Simulation summary

gas-phase electron-impact dissociative ionization e + IrCl(OH) → Ir(OH)⁺ + Cl + 2e by ωB97M-V//ωB97X-D3(BJ) (remark: not checked against measurements) -> thermochemical reaction threshold ΔE(0 K) 12.73 eV